cubic OsFeSr2O6 (Fm-3m), under biaxial strain of +3% in the (111) plane, other dimensions fixed by DFT (PBE) → average nearest-neighbour interatomic distance 2.156 angstrom, smallest first-neighbour distance of strontium 2.823 angstrom, distance from strontium to the furthest atom in its first coordination sphere 2.892 angstrom
hexagonal SbVTe4 (P-6m2) by r2SCAN meta-GGA → magnetization M 0.19 μB per atom
hexagonal YGaIn2Te6 (P-6m2) by DFT (PBEsol) → theoretical density 5.613 g cm⁻³, average nearest-neighbour interatomic distance 2.884 angstrom, lattice parameter a 4.744 angstrom, lattice parameter c 17.51 angstrom, average distance from the Y site to its 5 nearest neighbors 2.862 angstrom
AgF (Pm-3m), +2% biaxial strain in the (001) plane, other dimensions held by DFT (PBEsol) → lowest zone-centre optic mode frequency (negative when imaginary) 122.1 cm-1
orthorhombic ZrSi5Ge6 (Pmm2) by DFT (PBEsol) → average volume per atom 22.4 Å3/atom
monoclinic HfZnNa2O4 (C2/m), shear strain of +2.4% between the [010] and [100] directions by r2SCAN meta-GGA → E(ε) − E(0) 1.010 meV atom⁻¹, stress in shear 1.170 GPa
Li2ThN2 (P-3), at 6 GPa by DFT (PBEsol) → hole effective mass (harmonic mean over directions) 0.877 m_0
HfWSTe3, isolated sheet, with the lattice vectors of WMoSTe3 by r2SCAN meta-GGA → calculated band gap 0.00 eV